Simulation summary

We ran PBEsol on hexagonal WSi2 (P6422) and found that its lowest optical phonon at the zone centre (negative if imaginary) is 154.8 cm⁻¹.
When ZnCaBa2C4O12 (Pm, No. 6) is calculated with SevenNet-l3i5+D3(BJ) (machine-learned potential), the lowest optical phonon at the zone centre (negative if imaginary) is -62.46 cm⁻¹.